First-principles data

Task: estimate the r2SCAN with semicore states result for an In atom (bonded to 6 O at 2.06 to 2.30 Å) in amorphous phase of InGaZnO4 (270 K/ps quench) (defect-free quenched configuration #2) (remark: such values missed their lab check, which had only other elements; a learned potential made the glass).
Answer: ¹¹⁵In quadrupole coupling C_Q (eQV_zz/h) 193 MHz